Computed values

When BaF2 in Fm-3m (fluorite structure, uniaxial tension along [110], all other stress components relaxed) is calculated with RPBE (remark: the same calculation in r2SCAN missed its lab check; in r2SCAN an instability sets in before the peak), the ideal tensile strength (ITS, first local maximum in true stress) is 5.59 GPa.